Calculated properties

formula	system	method	remark	most stable defect charge state with the Fermi energy at the amorphous Si3N4 valence-band edge [e]	stable charge q with the Fermi energy at the amorphous Si3N4 conduction-band edge [e]
O_i near the SiO2/Si3N4 interface	site in a-SiO2 at 5.5 Å from interface no. 1, coordinated by 2 Si in the 0 state and by 2 Si in the -2 state	TASK	one site in one model; shallow levels aren't counted; the defect moves or rebonds away from this site; its depth differs with its charge	0.00	-2